crystal, space group, system, method, remark, result
HCO adsorbed on Al/Cu-terminated θ-CuAl2(101), -, -, rev-vdW-DF2, the surface itself rearranges, sum of net atomic Bader charges over the adsorbate -2.07 e; adsorption-induced work function shift Δφ for a surface area of 1.41 nm² per adsorbate -0.15 eV; highest adsorbate normal-mode frequency (harmonic approximation) 2986 cm⁻¹
"α-quartz SiO₂(0001) bearing 9.7 nm⁻² geminal silanols, OH-to-F exchanged at 6.3 nm⁻²", -, "one impact of a neutral 25 eV Ar atom, normal incidence, impact line 0.42 Å from a top F atom and 1.70 Å from a H atom 0.1 Å below the top, slab at 0 K, at peak force on the projectile", r2SCAN molecular dynamics, "the total energy wasn't well conserved; one trajectory, not a mean", kinetic energy E_kin of the bombarding particle 11.17 eV
hafnium silicate (HfSiO₄), I4₁/amd, "oxygen vacancy adjacent to a phosphorus dopant on a silicon site, charge 0, spin 1/2, about Cs symmetry, nucleus: O with 1 P at 1.61 Å and 2 Hf at 2.25 to 2.31 Å, 2.25 Å from the atom with the most spin", PBEsol on HSE06 geometries, this charge is never the stable one, isotropic hyperfine interaction with the oxygen-17 nucleus 3.26 MHz; ¹⁷O dipolar hyperfine coupling T (A∥ = a_iso + 2T) 0.19 MHz; ¹⁷O nuclear quadrupole coupling e²Qq/h -4.59 MHz; Voronoi spin population of the atom 0.006 electrons
SiFI adsorbed on Si-terminated Mo5Si3(110), -, -, optB88-vdW//rev-vdW-DF2, the same calculation in rev-vdW-DF2 missed its lab check, "reaction energy of formation from gaseous HF, SiH₄, HI and H₂ -3.11 eV"
SiH3SiH2SiH2 adsorbed on Si-terminated CoSi2(111) precovered with 1.3 iPr-amd per nm², -, "1.49 nm² cell, iPr-amd: N,N'-diisopropylacetamidinate", r2SCAN+rVV10//rev-vdW-DF2, the same calculation in rev-vdW-DF2 missed its lab check on clean surfaces, "E_f (vs. SiH₄(g), H₂(g)) -1.07 eV"
am-InGaZnO₄, -, "O atom (neighbours Ga at 1.85 Å (which has 4 O), Zn at 2.01 Å (2 O), In at 2.11 Å (5 O); 3.26 Å from the defect) at an O vacancy with one H 2.2 Å away (charge -1; as H on metal; the missing O was bonded to 1 Ga and 2 Zn; the metals nearest to the vacant site are Zn at 1.6 Å, Ga at 1.7 Å, Zn at 1.7 Å, Zn at 2.7 Å and Zn at 3.3 Å)", DFT (r2SCAN), "not checked against measurements; a learned potential made the glass; it may ionize in a larger cell; metals trap two of the electrons, and in HSE06 such forms are almost never as stable as charge +1; without the cell's charged background, about 0.2 eV higher per unit of positive charge; with the core hole its sign may differ", "O 1s XPS binding energy shift (initial-state approximation) referenced to the mean of all O sites in the defect-free film -0.02 eV; O 1s binding energy shift without final-state effects, relative to the same atom in the absence of the defect -0.91 eV"
product-side complex on the gas-phase ligand-exchange pathway from PtF₆ + TiCl₄ to PtClF₅ + TiCl₃F, -, multiplicity = 3, ωB97X-D3(BJ), -, "entropy minus the summed entropies of the isolated reactants, all at 1 bar and 298 K -142.0 J/(mol K); F–Ti bond length (additional bond between the reactants) 2.10 angstrom; F–Cl bond length (additional bond between the reactants) 4.07 angstrom; Mayer bond order (MBO) of the additional F–Cl bond linking the reactants 0.17; q_Hirshfeld (first reactant fragment) -0.28 e; net unpaired spin population on the atoms from the first reactant 0.80"
Ru (ruthenium), P6₃/mmc, "defect pair of aluminum and off-center fluorine, each replacing one ruthenium atom,, supercell of 96 sites, pair distance 1.86 Å, ideal sites 2.65 Å apart, 2 shared host neighbours, F with 2 neighbouring Ru", DFT (r2SCAN), -, shortest fluorine-ruthenium distance 2.19 angstrom; displacement of F from the ideal lattice site 0.96 angstrom
clean W(110), -, "ordered monolayer of the carboxylic acid C12H22O2 (R-COOH → RCOO* + ½ H2, R = undec-10-enyl), 1-molecule cell, 3.54 molecules/nm²", r2SCAN+rVV10 on rev-vdW-DF2 geometries, "this kind of calculation missed its lab check; such changes were mostly too negative; a carboxylate has bent over, and binds through its carbon too", work function shift relative to the uncoated surface -1.01 eV
gaseous AlCl3(thf), -, name: trichloro(tetrahydrofuran)aluminium, CCSD(T)//ωB97X-D3(BJ), not checked against measurements, ionisation energy (vertical) 10.93 eV; adiabatic ionization potential 10.07 eV
Ga-Zn-O in the amorphous phase (Ga:Zn at. ratio 1:2), -, "Zn atom (bonded to 4 O; 3.73 Å from the defect) at an O vacancy with one H 3.9 Å away (charge -1; as H on metal; the missing O was bonded to 1 Ga and 3 Zn; the metals nearest to the vacant site are Zn at 1.5 Å, Zn at 1.6 Å, Zn at 1.8 Å, Zn at 2.0 Å and Zn at 3.3 Å)", DFT (r2SCAN), "not checked against measurements; a learned potential made the glass; metals trap two of the electrons, and in HSE06 such forms are almost never as stable as charge +1; without the cell's charged background, about 0.2 eV higher per unit of positive charge; with the core hole its sign may differ", "Zn 1s XPS binding energy shift (initial-state approximation) referenced to the mean of all Zn sites in the defect-free film -0.19 eV; Zn 1s binding energy shift without final-state effects, relative to the same atom in the absence of the defect -0.31 eV"
monoclinic zirconia, -, "indium dopant on a zirconium site, net charge +1, spin quantum number 1, approx. C1 local symmetry", hybrid DFT (HSE06), "a lower, rearranged state exists", total indium spin population 0.00 electrons; total oxygen spin population 2.07 electrons; total zirconium spin population -0.07 electrons
dimolybdenum carbide (Mo₂C), Pbcn, "platinum diffusion by exchange with a vacancy, replacing molybdenum, paired with a molybdenum vacancy, with a < c < b", optB86b-vdW on r2SCAN geometries, not checked against measurements, binding energy of the solute–vacancy pair (positive values mean binding) 0.47 eV
SiBrCH₃(ads) → SiCH₃(ads) + Br(ads) on the Mo(110) surface, -, -, harmonic transition-state theory on r2SCAN+rVV10//rev-vdW-DF2, the same calculation in rev-vdW-DF2 missed its lab check on barriers; the saddle is mainly another motion than the bond's breaking, "log10 of the rate constant of the forward reaction in s⁻¹ at 200 °C 11.8; log10 of the rate constant of the forward reaction in s⁻¹ at 300 °C 11.9; log10 of the rate constant of the forward reaction in s⁻¹ at 400 °C 11.9; log10 of the reverse rate coefficient in s⁻¹ per surface site at 300 °C, for unit coverages of the reacting species -5.7"
a regular C-C bond with added H and OH near the interface of SiO2 on the polar faces of 4H-SiC (model 4), -, "1.1 Å into the 4H-SiC from interface 1, the Si face, (0001), of 4H-SiC against SiO2", hybrid DFT (HSE06), one site in one model; shallow levels aren't counted; a lower structure may be missing; the passivant doesn't stay bonded at the defect; the defect moves or rebonds away from this site; a nearby site is lower; a lower state of another sort isn't counted; its depth differs with its charge, favoured charge state with the Fermi energy at the 4H-SiC VBM 2 e; defect charge state with the Fermi level at the conduction band edge of 4H-SiC -2 e
the first intermediate in the aqueous cleavage of the Si-O bond of Si(OH)2F-OSi(OH)3 (a cluster model of SiO2) by acid hydrolysis with H3O⁺, -, "4 further explicit waters, etchant at 1 mol/L, associative path; at this point: adduct", B3LYP-D4/C-PCM, a structure keeps a stray imaginary mode, distance between the central Si and the leaving O 1.649 angstrom